Computed values

We ran linear response in r2SCAN on Nb3Ni [Pm-3n] and found that its electron-phonon coupling λ in r2SCAN is 0.92.
When MoCrB$_{4}$ [R3m, rhombohedral] is calculated with linear response in r2SCAN, the electron-phonon coupling λ in r2SCAN is 0.33.